According to HISS, an O vacancy with 2 neighboring O replaced by 2 N, near the a-HfO2/a-SiO2 interface (in the amorphous HfO2, 0.3 Å away from interface 1) (remark: one site in one model; includes a wider rearrangement of the stack; the same calculation in HSE06 missed its lab check) has a thermodynamic transition level ε(0/-2) relative to the valence band maximum of amorphous HfO2 of 5.38 eV.

According to r2SCAN, Al_Hf defect near the interface between amorphous HfO2 and the amorphous Al2O3 beneath it (a-HfO2 side, 1.1 Å from interface 2, site with 6 O nearest neighbors) (remark: one site in one model; the glass itself may hold the carrier; includes a wider rearrangement of the stack; involves a charge at which the stack's own anions bond to each other; not converged with the cell's size; the same calculation in HSE06 missed its lab check) has a thermodynamic transition level ε(+1/-1) relative to the valence band maximum of amorphous HfO2 of 0.28 eV.